Simulation summary

| formula | space group | case | functional | half the trace of the surface stress tensor (tensile positive) [N/m] |
|---|---|---|---|---|
| Sc2Pt | Pnma | (001) surface, ending in Sc over Pt | r2SCAN | 0.7 |
| YbIrIn5 | P4/mmm | (001) surface, ending in half a plane of Ir over 2 In | r2SCAN | -1.1 |
| C10H12MnN2O6 | C2/c | (100) surface, ending in half a plane of H over H | r2SCAN+rVV10 | 0.1 |
| orthorhombic barium aluminum silicide (Ba3Al2Si2) | Immm, #71 | (001) facet, outermost layer Ba, subsurface Si | r2SCAN | 1.0 |
| tetragonal titanium rhodium antimonide (Ti5RhSb2) | I4/mcm, #140 | (101) facet, outermost layer a half layer of TiRh, subsurface Ti | r2SCAN | 0.3 |
| rhombohedral intermetallic Ti3Ni4Zn | R-3m, #166 | (0001) facet, outermost layer a half layer of Zn, subsurface Ni | r2SCAN | 0.8 |
| Ru2PdGa3 | Cmmm | (001) surface, ending in half a plane of Ga over Ru2Pd | r2SCAN | 1.1 |
| orthorhombic calcium molybdenum oxide (CaMoO3) | Pnma, #62 | (001) facet, outermost layer 2 O, subsurface O | r2SCAN | 2.1 |
| orthorhombic scandium cobalt phosphide (ScCoP) | Pnma, #62 | (001) facet, outermost layer Sc, subsurface P | r2SCAN | 2.1 |
| C15 LaPt2 | Fd-3m | (110) surface, ending in half a plane of LaPt over Pt | r2SCAN | 1.8 |
| cubic barium lutetium iridium oxide (Ba2LuIrO6) | Fm-3m, #225 | (111) facet, outermost layer a half layer of Lu, subsurface BaO3 | r2SCAN | 0.2 |
| Zr3Cu4Ge2 | P-62m | (10-10) surface, ending in Zr over Ge | r2SCAN | 2.0 |
| CoSn-type FeSn | - | (0001) facet, outermost layer a half layer of Sn, subsurface Fe3Sn | r2SCAN | 2.4 |
| pyrite-type CuS2 | - | (100) facet, outermost layer S, subsurface Cu | r2SCAN | 2.0 |
| 2H-ZnS | - | (11-20) facet, outermost layer ZnS, subsurface ZnS | r2SCAN | 0.2 |
| tetragonal copper gallium aluminum selenide (CuGaAl4Se8) | P-42m, #111 | (103) facet, outermost layer a half layer of CuGa, subsurface 2 Se | r2SCAN | 0.1 |
| orthorhombic Sc4SeS3 | Cmmm, #65 | (110) facet, outermost layer a half layer of SeS, subsurface 2 Sc | r2SCAN | 1.7 |
| CaAuAl | Pnma | (101) surface, ending in CaAu over Ca | r2SCAN | 0.7 |
| hexagonal Mn5Si3 | P63/mcm | (0001) surface, ending in half a plane of Mn over Mn3Si3 | r2SCAN | 0.2 |
| orthorhombic Y2Se2S | Immm, #71 | (010) facet, outermost layer Y2Se2S, subsurface Y2Se2S | r2SCAN+rVV10 | 0.5 |
| tetragonal copper germanide (Cu4Ge) | I4/m, #87 | (101) facet, outermost layer Cu, subsurface Cu and Ge | r2SCAN | 1.1 |
| tetragonal intermetallic Zr2NbPd | P4/mmm, #123 | (100) facet, outermost layer a half layer of Zr, subsurface NbPd | r2SCAN | 1.3 |
| cubic intermetallic TaRhSn | F-43m, #216 | (110) facet, outermost layer TaRhSn, subsurface TaRhSn | r2SCAN | 2.4 |
| orthorhombic intermetallic Sm3Tl5 | Cmcm, #63 | (110) facet, outermost layer Tl, subsurface Tl and 2 Sm | r2SCAN | 0.5 |
| tetragonal La3Cu4P4O2 | I4/mmm, #139 | (101) facet, outermost layer a half layer of La, subsurface Cu | r2SCAN | 0.6 |
| triclinic Sc(NH3)Br3 | P-1, #2 | (011) facet, outermost layer 2 H, subsurface Br | r2SCAN+rVV10 | 0.1 |
| orthorhombic tungsten cobalt boride (W2CoB2) | Immm, #71 | (011) facet, outermost layer a half layer of Co, subsurface WB | r2SCAN | 4.2 |
| orthorhombic intermetallic ScMgNi | Cmcm, #63 | (001) facet, outermost layer ScMgNi, subsurface ScMgNi | r2SCAN | 1.4 |
| monoclinic intermetallic BaPt2Sn2 | P2_1/m, #11 | (010) facet, outermost layer BaPt2Sn2, subsurface BaPt2Sn2 | r2SCAN | 1.9 |
| monoclinic Ge4Te3Se | P2/c, #13 | (10-1) facet, outermost layer Ge4Te3Se, subsurface Ge4Te3Se | r2SCAN+rVV10 | -0.3 |
| HfRh | Pm-3m | (110) surface, ending in HfRh over HfRh | r2SCAN | 3.2 |
| Nb2NiP | P21/m | (10-1) surface, ending in P over Nb | r2SCAN | 1.4 |